rutile TiO2 with 1 Al for Ti and 1 interstitial H in 8 formula units, lowest arrangement found, (101) film clamped to the lattice of IrO2, space group P1; DFT-PBEsol (remark: not checked against measurements; for one orientation of the dopants); lowest zone-center optical phonon frequency of the 25-atom cell without LO-TO splitting 40 1/cm; frequency of the highest zone-center optical mode (25 atoms per cell, no LO/TO splitting) 3076 1/cm
reactant complex for gas-phase abstraction from RuF5 by atomic hydrogen to give RuF4 and HF, quintet; ωB97X-V; d(Ru–H) of the additional bond between the reactants 1.98 Å; Mayer bond order for the additional inter-reactant Ru-H bond 0.37; Hirshfeld charge of the first reactant fragment -0.18 e; Nα − Nβ on the first reactant fragment 3.37
TiN(111), with a full layer of F in the places of the next N, tricarbonyl(trimethylenemethane)ruthenium adsorbed, 0.93 nm² cell; r2SCAN+rVV10; Δμz of the cell on adsorption, with z along the outward normal and positive meaning positive end outward 0.33 e Å; adsorption-induced change in work function, ΔW -0.65 eV; ΔZPE for adsorption 0.01 eV; entropy change on adsorption (harmonic approximation, 250 °C, 1 bar) -173 J/(mol K)
Si(100)-(2×1):Cl with one Cl per dimer atom versus amorphous SiO2 with 4.1 OH nm⁻², initial uptake of methylsilane with no inhibitor, precursor at 10 Pa; transition-state theory on optB88-vdW//r2SCAN+rVV10 (no better than guessing on published processes) (remark: r2SCAN+rVV10 missed its lab check on sticking probabilities; first steps on ideal surfaces, not a film's selectivity; one patch of a glass that a learned potential made; the limits are for a further step that takes 1 s or no time; the slab has a lower form; this approach missed its lab check on selectivity; uptake on Cl-terminated Si may be too high); lower bound for the base-10 logarithm of the ratio of uptake rates on Cl-passivated Si versus SiO2 at 400 °C -11.8; lower bound for the base-10 logarithm of the ratio of uptake rates on Cl-passivated Si versus SiO2 at 500 °C -11.9; lower bound for the base-10 logarithm of the ratio of uptake rates on Cl-passivated Si versus SiO2 at 600 °C -12.1; high end of the range of log10(rate of uptake on Si with Cl termination / rate on SiO2) at 400 °C -2.5; high end of the range of log10(rate of uptake on Si with Cl termination / rate on SiO2) at 500 °C -2.1; high end of the range of log10(rate of uptake on Si with Cl termination / rate on SiO2) at 600 °C -1.8
aqueous Si(CH2SiH3)2(OH)-CH2SiH3 + F⁻ reaction (Si-C cleavage, SiC or SiCO cluster model), 3 further explicit waters, etchant at 1 mol/L, associative path; PBE0-D3(BJ)/SMD//B3LYP-D4 (remark: this method missed its lab check; the change with temperature is unreliable); per-bond log10 TST rate (rate in s⁻¹) for 1 M etchant at T = 80 °C -11.0
In2O3 (cubic, Ia-3) with a substitutional Sn content of 4.8×10²⁰/cm³ (1.56% of In lattice sites), periodic array of neutral dopants, site beside 6 O, at the undoped r2SCAN lattice, site symmetry -3, no spin-orbit coupling; TASK on r2SCAN geometries (remark: the same calculation in HSE06 missed its lab check; another form is close in energy, and other methods may prefer it); calculated doped-minus-undoped band gap difference using the host-like band edges -0.054 eV
the aqueous cleavage of the Si-O bond of Si(OH)3-OSi(OH)3 (a cluster model of SiO2) by HF2⁻, no further explicit waters, etchant at 1 mol/L, associative path; r2SCAN-D4/SMD//B3LYP-D4 (remark: this method missed its lab check; with so few waters the separated reactants lie too high, so the etchant seems too reactive); relative Gibbs energy of the pre-reactive complex (25 °C, separated reactants as zero) -29.9 kJ/mol; G_rel of the 1st TS (forming Si–F bond, 25 °C, zero at separated reactants) 12.9 kJ/mol; free energy of the adduct intermediate relative to the isolated reactants at 25 °C -5.1 kJ/mol; G(TS2) − G(separated reactants) for Si–O bond breaking with H transfer at 25 °C 16.1 kJ/mol; relative Gibbs energy of the post-reaction complex (25 °C, separated reactants as zero) -15.0 kJ/mol
low-density amorphous InGaZnO4 (5.53 g/cm³), In atom (bonded to 4 O; to 5 O without the defect; 3.31 Å from the defect) at an O vacancy holding one H (charge -1; as H on metal; the missing O was bonded to 2 In and 1 Zn; nearest metals Zn at 1.7 Å, In at 1.7 Å, In at 2.3 Å, Zn at 3.2 Å and In at 3.3 Å); DFT-r2SCAN (remark: not checked against measurements; a learned potential made the glass; metals trap two of the electrons, and in HSE06 such forms are almost never as stable as charge +1; without the cell's charged background, about 0.2 eV higher per unit of positive charge; with the core hole its sign may differ); In 1s binding energy shift in the initial-state approximation, relative to the In mean in the pristine film 0.48 eV; initial-state contribution to the In 1s binding energy shift, referenced to the same atom with no defect present -0.01 eV
monoclinic hafnium oxide (P21/c), substitutional cobalt impurity at the hafnium site (CoHf), net spin 5 μB at charge 0 and 4 μB at charge -1; DFT-r2SCAN (remark: the same atoms are lower as another defect; the spin is unsure; this method missed its lab check); transition level ε(0/-) measured from the VBM 0.57 eV; transition level ε(0/-) measured down from the CBM 4.02 eV
an O vacancy with added N near the interface of amorphous Al2O3 on amorphous InGaZn4O7, 0.2 Å into the amorphous Al2O3 from interface 1; DFT-HSE06 (remark: one site in one model; this method missed its lab check); isotropic 14N hyperfine parameter at the most spin-polarized atom in charge state 0 22.5 MHz
Ge–Ge oxidation in Ge(GeH3)2(OH)–GeH3 (Ge cluster model) by HO2⁻(aq), 3 further explicit waters, etchant at 1 mol/L, one-step oxidation; ωB97M-V/C-PCM//B3LYP-D4 (remark: this method missed its lab check; ωB97M-V's barriers for Ge and SiGe are far above those from measured etch rates); ΔG‡(25 °C, largest rise from reactants or any earlier minimum) 66.0 kJ/mol; per-bond log10 TST rate (rate in s⁻¹) for 1 M etchant at T = 25 °C 1.2
homogeneous gas reaction WOCl4 + BH3 → WH(BH2O)Cl4 (addition route); transition-state theory with Eckart tunneling on ωB97M-V//ωB97X-D3(BJ) (remark: not checked against measurements; may be far slower at low pressure); decadic logarithm of the reaction rate constant in cm³ per molecule per second at 100 °C in the high-pressure limit -14.0; decadic logarithm of the reaction rate constant in cm³ per molecule per second at 200 °C in the high-pressure limit -13.7; decadic logarithm of the reaction rate constant in cm³ per molecule per second at 300 °C in the high-pressure limit -13.5; decadic logarithm of the reaction rate constant in cm³ per molecule per second at 400 °C in the high-pressure limit -13.3
the reaction CH3C(CH2)(CH3)NH2* + O* → CH3C(CH)(CH3)NH2* + OH* on Ru(0001); RPBE//rev-vdW-DF2; barrier height from the separately adsorbed reactants 1.40 eV
N-for-O substitution in amorphous In-Ga oxide with 3 In to every 1 Ga; HISS (remark: a learned potential made the glass; not checked against measurements, and a related check on crystals missed); width (standard deviation) of the distribution over sites of V_O filling energies (from half a molecule of N2, charge going from +2 to -1, EF = E_CBM) 0.74 eV
formation of Al(N(CH3)2)3Cl* and Ta(CH3)3Cl* from Al(N(CH3)2)3* and Ta(CH3)3Cl2* on the Al termination of Al3Ta(110); optB88-vdW//rev-vdW-DF2 (remark: the same calculation in rev-vdW-DF2 missed its lab check; an adsorbed state has a lower form, perhaps behind a barrier); barrier height from the separately adsorbed reactants 0.46 eV
unsupported 4-cation-layer slab model of the brookite TiO2 (010) surface, indexed on a 9.2 × 5.4 × 5.1 Å cell, bare; HSE06 on r2SCAN+rVV10 geometries (remark: not checked against measurements; these methods wrongly put other TiO2 phases below rutile); excess energy over the rutile-type (P42/mnm) bulk crystal 291.9 meV per cation; bulk energy difference ΔE (parent crystal minus P42/mnm rutile) -41.7 meV per cation
gas-phase reaction RuCp(dmpd) + NH3 → Ru(dmpd)(NH2) + CpH, dmpd: 2,4-dimethylpentadienyl; ωB97M-V//PBE0-D3(BJ) (remark: not checked against measurements; the saddle lies below the separated products; the barrier from the reactants' complex may be much higher); ΔH‡ (298 K), one step, relative to separated reactants 201.8 kJ/mol; apparent Gibbs free energy barrier of the single step at 298 K and 1 bar, relative to infinitely separated reactants 251 kJ/mol; apparent Gibbs free energy barrier of the single step at 500 K and 1 bar, relative to infinitely separated reactants 284 kJ/mol; apparent Gibbs free energy barrier of the single step at 700 K and 1 bar, relative to infinitely separated reactants 317 kJ/mol
the sublimation Ga2(C7H17N2)2Cl2H2(s) → Ga2(C7H17N2)2Cl2H2(g) (C7H17N2 has SMILES CN(C)CC(C)(C)C[NH-]), molecular crystal, space group P21/c, 2 formula units per primitive cell; r2SCAN-D4//rev-vdW-DF2 (remark: the same calculation in rev-vdW-DF2 missed its lab check on differences between like compounds); static energy of sublimation ΔE_sub, phonons and molecular vibrations excluded 139.8 kJ/mol; enthalpy of sublimation at 298 K, estimated as the static sublimation energy minus 2RT 134.8 kJ/mol; D4 dispersion contribution to the static sublimation energy 87.4 kJ/mol
Rh(acac)(CO)2(ads) on Rh(211), acac: acetylacetonate; rev-vdW-DF2 (remark: some starts fell apart, so it may be short-lived); ZPE change on adsorption -0.1 eV; net atoms-in-molecules (AIM) charge of the adsorbate -0.62 e; work function change upon adsorption at one adsorbate per 1.78 nm² 0.03 eV; highest unscaled harmonic adsorbate frequency ω_max 3056 1/cm
atomic H adsorbed on fluorinated α-Al2O3(1-102), with 8.2 terminal F and 8.2 bridging F per nm², coverage 0.82 per nm²; RPBE-D3//r2SCAN+rVV10 (remark: not checked against measurements; the surface is metastable, as it has a lower form); Ead (negative values indicate attraction to the surface) -0.05 eV; E_ads (vs. ½ H2) 2.24 eV
gas-phase reaction CoCp(vtms)(CO) → CoCp(vtms) + CO, vtms: vinyltrimethylsilane; ωB97M-V//PBE0-D3(BJ) (remark: this method missed its lab check; the functionals disagree widely); BDE at 298 K 74.5 kJ/mol; ΔG_rxn at 298 K and 1 bar 21 kJ/mol; ΔG_rxn at 500 K and 1 bar -15 kJ/mol; ΔG_rxn at 700 K and 1 bar -52 kJ/mol
splitting of a free AlH2Br molecule into neutral AlH2 and Br fragments; PBE0-D3(BJ)//ωB97X-D3(BJ) (remark: not checked against measurements); bond strength (BDE, 0 K) 4.33 eV
wurtzite Al0.75Sc0.25N doped with Zr (6.25% of cation sites), charge-compensated by cation vacancies (2.08% of cation sites), (0001) film at -3% biaxial strain, one quasi-random Al32Sc12Zr3N48 cell, single domain; DFT (LDA) (remark: not checked against measurements); piezoelectric stress coefficient e33 2.14 C m⁻²; piezoelectric stress coefficient e31 -0.80 C m⁻²; piezoelectric stress coefficient e15 -0.47 C m⁻²; e31,f -2.00 C m⁻²
aluminum nitride (P63mc), 1/3[-12-10](10-10) slip, between atomic planes 1.78 Å apart, under 2% tensile biaxial strain in the plane; HSE06 on r2SCAN geometries (remark: not checked against measurements); unstable stacking fault energy γ_usf with relaxation only normal to the slip plane 2995 mJ/m²
the midpoint of the slip by 1/6[11-2] on (111) in a random fcc Ag0.917Al0.083 alloy, without segregation; PBEsol on r2SCAN geometries (remark: not checked against measurements); γ-surface energy 105 mJ/m²
gaseous Hf(NEt2)2, name: bis(diethylamido)hafnium; binary-encounter-Bethe (BEB) theory on Hartree-Fock orbitals with an ωB97M-V threshold (remark: not checked against measurements; Hartree-Fock's electronic state may differ from DFT's); peak electron-impact TICS 31.3 Å²; electron energy at the ionization cross section maximum 71 eV
gaseous Fe(acac)2⁻, quartet, anion of: bis(acetylacetonato)iron; r2SCAN-D4//ωB97X-D3(BJ); electronic energy of the sextet state with respect to the quartet state 0.15 eV
amorphous In-Ga-Zn oxide (In:Ga:Zn = 1:3:2), O atom (bonded to 2 Ga and 1 Zn; 2.59 Å from the defect) at an O vacancy (charge +2; the missing O was bonded to 3 Ga; nearest metals Ga at 1.7 Å, Ga at 1.9 Å, Zn at 3.1 Å, Zn at 3.3 Å and Ga at 3.4 Å); LAK on r2SCAN geometries (remark: such values missed their lab check; a learned potential made the glass; includes a lasting rearrangement of the glass); ¹⁷O QCC (C_Q) 5.30 MHz
gas-phase reaction [Zn(OMe)2]2 → 2 Zn(OMe)2; CCSD(T)//PBE0-D3(BJ) (remark: not checked against measurements); reaction enthalpy for dissociation at 298 K 185.7 kJ/mol
CH3N(CH3)CH2CH2NCH3 on the Si-terminated (111) surface of CoSi2; r2SCAN+rVV10//rev-vdW-DF2 (remark: the same calculation in rev-vdW-DF2 missed its lab check); formation energy w.r.t. CH4(g) + NH3(g) + H2(g) 3.73 eV
SiI3CH3 adsorbed on Si-terminated ZrSi2(021) (axes c < a < b); detailed balance with unit sticking on rev-vdW-DF2 (remark: this method missed its lab check on binding energies); log10 of the desorption rate constant in s⁻¹ at 200 °C 9.2; log10 of the desorption rate constant in s⁻¹ at 300 °C 10.6; log10 of the desorption rate constant in s⁻¹ at 400 °C 11.5
polar o-HfO2 with 3.12% of the cations replaced by Ba and 1.56% of the O sites left vacant as compensation, clamped to the polar phase's (001) plane at -3% biaxial strain, in its own lowest orientation, one quasi-random Hf31BaO63 cell; HSE06 on r2SCAN+rVV10 geometries (remark: not checked against measurements); calculated band gap (counting any defect levels) 5.69 eV